DFT results

| Formula | Symmetry | Case | Theory | Cleavage energy [J/m2] |
|---|---|---|---|---|
| ordered W0.5Mo0.5S1.5Se0.5 | C2/m | freestanding sheet, layer count 3 | r2SCAN+D3(BJ) | 0.48 |
| Sn4TeS7 | P3m1 | sheet, 2 layers | LDA | 0.24 |
| ordered PtS0.5SeTe0.5 | P2_1 | freestanding sheet, layer count 3 | rVV10 | 0.53 |
| strontium dithionate (SrS2O6) | R3 | freestanding sheet, layer count 4 | r2SCAN+D3(BJ) | 0.13 |
| AsSeCl | P2_1/m | freestanding sheet, 1L | HSE06+D3 | 0.18 |
| PdBr3 | C2/m | freestanding sheet, 1L | rVV10 | 0.43 |
| ordered MoSe0.5Te1.5 | Pm | freestanding sheet, layer count 2 | r2SCAN+D3(BJ) | 0.41 |
| RhPoBr | C2/m | freestanding sheet, 1L | optB88-vdW | 0.39 |
| ordered Hf0.4Zr0.4Ti0.2Se2 | Cm | freestanding sheet, layer count 2 | rVV10 | 0.42 |
| TaSnSSe3 | Pm | freestanding sheet, layer count 4 | r2SCAN+D3(BJ) | 0.37 |
| scandium orthotantalate (ScTaO4) | P2/m | freestanding sheet, layer count 2 | r2SCAN+D3(BJ) | 0.34 |
| ordered Hf0.8Zr0.2S0.8Se1.2 | Cm | freestanding sheet, layer count 2 | rVV10 | 0.42 |
| ZrSnS3Se | Cm | freestanding sheet, layer count 2 | r2SCAN+D3(BJ) | 0.32 |
| Sn3PtS8 | P2/m | sheet, 2 layers | SevenNet-l3i5+D3(BJ) (machine-learned potential) | 0.38 |
| V2SnPt2Se10 | Cm | sheet, 2 layers | r2SCAN+D3(BJ) | 0.44 |
| VTe2H | R3m | sheet, 1 layer | PET-OMat-S+D3(BJ) (machine-learned potential) | 0.61 |